When interstitial Cl in the subsurface of Al-terminated θ-CuAl₂(001) (1.4 Cl atoms/nm², most stable site 2.15 to 5 Å deep) is calculated with rev-vdW-DF2 (remark: metastable, as a structure with a displaced host atom lies lower), the perpendicular height of chlorine measured from the outermost atoms of the clean surface is -3.93 Å, the shortest d(Cl–Al) is 2.33 Å and the partial charge on Cl from Bader analysis is -1.16 e.